Calculated properties

Task: estimate the rev-vdW-DF2 result for Hf2 Se3 Te3 Ti1 (P3m1, #156) (at p = 1.5 GPa).
Answer: N(E) within ~0.2 eV of E_F 0.295 states/eV per atom

Q: What does HSE06 give for SrAg2P4 (I4/mmm) (on the lattice of SrPd2P4)?
A: The N(E) within ~0.2 eV of E_F is 0.299 states/eV per atom.

Q: What does WC give for RhB (P-6m2)?
A: The N(E) within ~0.2 eV of E_F is 0.329 states/eV per atom and the avg. Fermi velocity v_F is 3.234 10⁵ m/s.

Task: estimate the r2SCAN+D3(BJ) result for Ba1 Cd3 Pt1 (I4mm, #107) (keeping the BaPtIn₃ lattice).
Answer: N(E) within ~0.2 eV of E_F 0.499 states/eV per atom

Task: estimate the AM05 result for Hf1 Mg1 Rh1 Ru1 (F4̄3m, #216).
Answer: N(E) within ~0.2 eV of E_F 0.564 states/eV per atom and avg. Fermi velocity v_F 5.427 10⁵ m/s

Q: What does HISS give for Al3 Ga1 Ni4 (P4/mmm, #123)?
A: The N(E) within ~0.2 eV of E_F is 0.275 states/eV per atom.

Task: estimate the PBEsol result for Ba1 Ca1 Ge6 Ir2 (Amm2, #38).
Answer: N(E) within ~0.2 eV of E_F 0.375 states/eV per atom

Task: estimate the LDA (VWN) result for Ta2 Te1 (P4/nmm, #129).
Answer: N(E) within ~0.2 eV of E_F 0.733 states/eV per atom

Task: estimate the PBEsol result for C15 YbCo₂ (+3% (001) biaxial strain) (remark: doubtful).
Answer: N(E) within ~0.2 eV of E_F 1.871 states/eV per atom, spin polarization around the Fermi energy -79.04 %, largest local magnetic moment (spin contribution) 1.389 μ_B, strain-induced change in total energy 10.39 meV atom⁻¹ and mean in-plane stress (negative in compression) 3.948 GPa

Task: estimate the PBEsol result for Li3 Zn1 (I4/mmm, #139).
Answer: N(E) within ~0.2 eV of E_F 0.391 states/eV per atom, avg. Fermi velocity v_F 8.294 10⁵ m/s, ħω_p (directional average) 6.836 eV, in-plane Drude plasma frequency 6.865 eV, unscreened plasma frequency along c 6.778 eV and bulk resistivity × MFP, directional mean 9.176 10⁻¹⁶ Ω m²

Task: estimate the optPBE-vdW result for Cu1 Sn1 Zr2 (P4/mmm, #123) (keeping the Ti₂CuSn lattice).
Answer: N(E) within ~0.2 eV of E_F 0.847 states/eV per atom

Task: estimate the HSE06+D3(BJ) result for F5 Se2 Si1 (C2/m, #12) (strained +0.75% in shear between [100] and [010]).
Answer: N(E) within ~0.2 eV of E_F 0.083 states/eV per atom, strain-induced change in total energy 0.072 meV atom⁻¹ and shear stress σ_s 0.230 GPa

Q: What does mBEEF give for MoGe (Cmcm)?
A: The N(E) within ~0.2 eV of E_F is 0.524 states/eV per atom and the avg. Fermi velocity v_F is 3.623 10⁵ m/s.

Q: What does PBEsol give for B1 Cr1 (Pnma, #62)?
A: The N(E) within ~0.2 eV of E_F is 0.828 states/eV per atom.

Task: estimate the PBEsol result for B2 Fe1 Ni3 (Fmm2, #42) (remark: not the ground state).
Answer: N(E) within ~0.2 eV of E_F 0.788 states/eV per atom, spin polarization around the Fermi energy -25.67 %, G_H 116.0 GPa, aggregate Young's modulus Y (VRH) 304.2 GPa, largest local magnetic moment (spin contribution) 1.607 μ_B and Poisson's ratio (Hill) 0.311

Task: estimate the r²SCAN result for TiAl3-type Pd₃In.
Answer: N(E) within ~0.2 eV of E_F 0.365 states/eV per atom and avg. Fermi velocity v_F 7.199 10⁵ m/s

Task: estimate the PBEsol result for Au4 Ge2 Zn1 (P4/mmm, #123) (keeping the Rh₄ZnGe₂ lattice).
Answer: N(E) within ~0.2 eV of E_F 0.272 states/eV per atom

Q: What does HSE06 give for Al1 Rh1 W1 (P3₁12, #151)?
A: The N(E) within ~0.2 eV of E_F is 0.420 states/eV per atom.

Q: What does PBEsol give for C1 N1 V1 W3 (Imm2, #44) (+3% (010) biaxial strain)?
A: The N(E) within ~0.2 eV of E_F is 0.454 states/eV per atom, the strain-induced change in total energy is 46.12 meV atom⁻¹ and the mean in-plane stress (negative in compression) is 19.74 GPa.

Q: What does r²SCAN give for Ga3 Mg2 Ni1 (Pmm2, #25) (keeping the Mg₂PdGa₃ lattice)?
A: The N(E) within ~0.2 eV of E_F is 0.346 states/eV per atom.

Q: What does v2-sregTM give for Sc2 Si1 Te1 (R3̄m, #166) (-1% (101̄0) biaxial strain)?
A: The N(E) within ~0.2 eV of E_F is 0.185 states/eV per atom and the avg. Fermi velocity v_F is 5.615 10⁵ m/s.

Task: estimate the PBEsol result for Mg1 Rh2 W1 (P4/mmm, #123) ((100) biaxial strain, ε_∥ = +4.5%, ε_⊥ = 0).
Answer: N(E) within ~0.2 eV of E_F 0.703 states/eV per atom, avg. Fermi velocity v_F 4.577 10⁵ m/s, strain-induced change in total energy 64.44 meV atom⁻¹ and mean in-plane stress (negative in compression) 13.97 GPa

Task: estimate the r²SCAN result for N1 Ni3 Sn1 (Pm3̄m, #221) (-3% (111) biaxial strain).
Answer: N(E) within ~0.2 eV of E_F 0.552 states/eV per atom, strain-induced change in total energy 10.09 meV atom⁻¹ and mean in-plane stress (negative in compression) -5.003 GPa

Task: estimate the HSE06 result for La4SnGe3 (Cm) (-3% biaxial strain in the (010) plane, other dimensions held).
Answer: N(E) within ~0.2 eV of E_F 0.645 states/eV per atom, strain-induced change in total energy 28.89 meV atom⁻¹ and mean in-plane stress (negative in compression) -5.808 GPa

Task: estimate the PBEsol result for Al5 Cu1 (P6̄2m, #189).
Answer: N(E) within ~0.2 eV of E_F 0.406 states/eV per atom, ħω_p (directional average) 10.06 eV, in-plane Drude plasma frequency 9.453 eV, unscreened plasma frequency along c 11.17 eV, bulk resistivity × MFP, directional mean 6.329 10⁻¹⁶ Ω m² and ρ_0λ within the basal plane 6.988 10⁻¹⁶ Ω m²

Q: What does PBEsol give for Ni3 Se4 V1 (P4̄3m, #215)?
A: The N(E) within ~0.2 eV of E_F is 1.194 states/eV per atom.

Q: What does PBEsol give for Al4 Mo1 Ti1 (Amm2, #38)?
A: The N(E) within ~0.2 eV of E_F is 0.650 states/eV per atom, the G_H is 58.32 GPa, the aggregate Young's modulus Y (VRH) is 152.6 GPa, the ħω_p (directional average) is 3.599 eV, the bulk resistivity × MFP, directional mean is 14.51 10⁻¹⁶ Ω m² and the Poisson's ratio (Hill) is 0.308.

Q: What does r²SCAN give for Cu2 La1 Y1 (P4/mmm, #123)?
A: The N(E) within ~0.2 eV of E_F is 0.742 states/eV per atom, the ħω_p (directional average) is 5.010 eV, the in-plane Drude plasma frequency is 5.274 eV, the unscreened plasma frequency along c is 4.433 eV, the bulk resistivity × MFP, directional mean is 11.44 10⁻¹⁶ Ω m² and the ρ_0λ within the basal plane is 10.31 10⁻¹⁶ Ω m².

Q: What does HSE06 give for Al4 Nb1 Zr1 (F4̄3m, #216) (+0.5% (001) biaxial strain)?
A: The N(E) within ~0.2 eV of E_F is 0.351 states/eV per atom, the strain-induced change in total energy is 0.778 meV atom⁻¹ and the mean in-plane stress (negative in compression) is 1.511 GPa.

Task: estimate the r2SCAN+rVV10 result for hexagonal Mn₃Ge (P6₃/mmc, #194) (+0.8% (0001) biaxial strain).
Answer: N(E) within ~0.2 eV of E_F 0.737 states/eV per atom, spin polarization around the Fermi energy -33.76 % and largest local magnetic moment (spin contribution) 3.551 μ_B
When unstrained Mn3Ge (hexagonal, P63/mmc) is measured, the ordered moment is 2 μB (for Mn, neutron diffraction).

Task: estimate the PBEsol result for B2 Hf2 In1 (Cmmm, #65) (keeping the Ti₂InB₂ lattice).
Answer: N(E) within ~0.2 eV of E_F 0.266 states/eV per atom, ħω_p (directional average) 4.691 eV and bulk resistivity × MFP, directional mean 14.66 10⁻¹⁶ Ω m²

Task: estimate the BEEF-vdW result for Co3Ag2Ni (C2/m).
Answer: N(E) within ~0.2 eV of E_F 1.092 states/eV per atom, spin polarization around the Fermi energy -68.58 % and largest local magnetic moment (spin contribution) 1.784 μ_B